Relaxed structures from a DFT study of these cases:
- Zn on Co's site in CoSi2 (Fm-3m)
- Zn on Si's site in CoSi2 (Fm-3m)
- an added Zn atom in CoSi2 (Fm-3m)

They can include metastable forms and reference structures, such as a clean host or a free molecule. Learned potentials proposed many of the starting structures, and made any amorphous part.

A periodic cell (Co64Si128Zn), relaxed in r2SCAN:
193
Lattice="0 10.632 10.632 10.632 0 10.632 10.632 10.632 0" pbc="T T T"
Co 7.974 7.974 0.003
Si 6.656 6.656 1.334
Si 9.292 9.292 1.334
Si 1.174 1.174 1.38
Si 4.142 4.142 1.38
Co 2.658 2.658 2.481
Co 2.658 0.064 2.669
Co 0.064 2.658 2.669
Co 5.252 2.658 2.669
Co 2.658 5.252 2.669
Si 6.652 3.987 3.991
Si 9.304 6.644 3.984
Si 3.987 6.652 3.991
Si 6.652 6.652 3.983
Si 6.644 9.304 3.984
Si 9.296 9.296 3.983
Si 11.961 9.296 3.991
Si 9.296 11.961 3.991
Si 4.055 1.261 4.056
Si 1.261 4.055 4.056
Si 4.055 4.055 4.056
Si 11.893 11.893 4.056
Co 2.658 2.658 5.197
Co 5.344 5.344 5.339
Co 10.63 5.318 5.316
Co 7.974 7.974 5.313
Co 5.318 10.63 5.316
Co 10.604 10.604 5.339
Si 6.649 1.33 6.649
Si 3.983 3.983 6.631
Si 6.649 3.986 6.649
Si 9.301 3.984 6.642
Si 1.33 6.649 6.649
Si 3.986 6.649 6.649
Si 9.303 6.645 6.644
Si 11.964 6.647 6.642
Si 3.984 9.301 6.642
Si 6.645 9.303 6.644
Si 11.962 9.299 6.649
Si 14.618 9.299 6.649
Si 6.647 11.964 6.642
Si 9.299 11.962 6.649
Si 11.965 11.965 6.631
Si 14.615 11.965 6.631
Si 9.299 14.618 6.649
Si 11.965 14.615 6.631
Si 6.66 6.66 6.66
Si 9.288 9.288 6.66
Co 7.973 0.003 7.974
Co 10.637 2.658 7.978
Co 7.973 5.313 7.974
Co 13.29 5.311 7.978
Co 0.003 7.973 7.974
Co 5.313 7.973 7.974
Co 10.635 7.975 7.974
Co 15.945 7.975 7.974
Co 2.658 10.637 7.978
Co 7.975 10.635 7.974
Co 13.29 10.649 7.959
Co 5.311 13.29 7.978
Co 10.649 13.29 7.959
Co 15.931 13.29 7.959
Co 7.975 15.945 7.974
Co 13.29 15.931 7.959
Si 11.877 4.071 9.234
Si 4.071 11.877 9.234
Si 9.277 1.33 9.299
Si 6.636 3.981 9.298
Si 9.277 3.986 9.299
Si 3.981 6.636 9.298
Si 6.642 6.642 9.305
Si 9.288 6.66 9.292
Si 11.962 6.671 9.299
Si 14.618 6.671 9.299
Si 1.33 9.277 9.299
Si 3.986 9.277 9.299
Si 6.66 9.288 9.292
Si 9.306 9.306 9.305
Si 11.967 9.312 9.298
Si 14.613 9.312 9.298
Si 17.274 9.306 9.305
Si 6.671 11.962 9.299
Si 9.312 11.967 9.298
Si 11.962 11.962 9.304
Si 14.618 11.962 9.304
Si 17.268 11.967 9.298
Si 6.671 14.618 9.299
Si 9.312 14.613 9.298
Si 11.962 14.618 9.304
Si 14.618 14.618 9.304
Si 9.306 17.274 9.305
Si 11.967 17.268 9.298
Co 5.315 5.315 10.629
Co 10.609 5.339 10.617
Co 7.974 7.974 10.635
Co 13.29 7.978 10.64
Co 5.339 10.609 10.617
Co 10.633 10.633 10.629
Co 15.947 10.633 10.629
Co 7.978 13.29 10.64
Co 13.29 13.29 10.629
Co 18.602 13.29 10.64
Co 10.633 15.947 10.629
Co 13.29 18.602 10.64
Si 9.274 3.985 11.966
Si 11.806 4.142 12.012
Si 6.642 6.642 11.964
Si 9.292 6.656 11.966
Si 11.963 6.674 11.966
Si 14.617 6.674 11.966
Si 3.985 9.274 11.966
Si 6.656 9.292 11.966
Si 9.306 9.306 11.964
Si 11.959 9.316 11.962
Si 14.621 9.316 11.962
Si 17.274 9.306 11.964
Si 4.142 11.806 12.012
Si 6.674 11.963 11.966
Si 9.316 11.959 11.962
Si 11.962 11.962 11.958
Si 14.618 11.962 11.958
Si 17.264 11.959 11.962
Si 19.906 11.963 11.966
Si 6.674 14.617 11.966
Si 9.316 14.621 11.962
Si 11.962 14.618 11.958
Si 14.618 14.618 11.958
Si 17.264 14.621 11.962
Si 9.306 17.274 11.964
Si 11.959 17.264 11.962
Si 14.621 17.264 11.962
Si 11.963 19.906 11.966
Co 10.64 7.974 13.292
Co 15.94 7.974 13.292
Co 7.974 10.64 13.292
Co 13.29 10.635 13.29
Co 18.606 10.64 13.292
Co 10.635 13.29 13.29
Co 15.945 13.29 13.29
Co 7.974 15.94 13.292
Co 13.29 15.945 13.29
Co 18.606 15.94 13.292
Co 10.64 18.606 13.292
Co 15.94 18.606 13.292
Si 9.296 6.652 14.615
Si 11.961 6.652 14.623
Si 6.652 9.296 14.615
Si 9.304 9.304 14.616
Si 11.962 9.31 14.62
Si 14.618 9.31 14.62
Si 6.652 11.961 14.623
Si 9.31 11.962 14.62
Si 11.959 11.959 14.618
Si 14.621 11.959 14.618
Si 17.27 11.962 14.62
Si 9.31 14.618 14.62
Si 11.959 14.621 14.618
Si 14.621 14.621 14.618
Si 17.27 14.618 14.62
Si 19.928 14.619 14.623
Si 11.962 17.27 14.62
Si 14.618 17.27 14.62
Si 17.276 17.276 14.616
Si 14.619 19.928 14.623
Co 7.974 7.974 15.945
Co 13.29 7.971 15.942
Co 10.63 10.63 15.948
Co 7.971 13.29 15.942
Co 13.29 13.29 15.947
Co 18.608 13.29 15.942
Co 15.95 15.95 15.948
Co 13.29 18.608 15.942
Co 21.236 15.976 15.971
Co 15.976 21.236 15.971
Si 9.303 9.303 17.276
Si 11.964 9.301 17.274
Si 9.301 11.964 17.274
Si 11.959 11.959 17.255
Si 14.621 11.959 17.255
Si 11.959 14.621 17.255
Si 14.621 14.621 17.255
Si 17.279 14.616 17.274
Si 14.616 17.279 17.274
Si 17.277 17.277 17.276
Si 19.92 17.292 17.292
Si 17.292 19.92 17.292
Si 11.877 11.877 19.866
Si 14.703 14.703 19.866
Si 17.292 17.292 19.924
Si 19.92 19.92 19.924
Co 15.971 15.971 21.249
Co 21.241 21.241 21.249
Zn 13.29 13.29 21.258
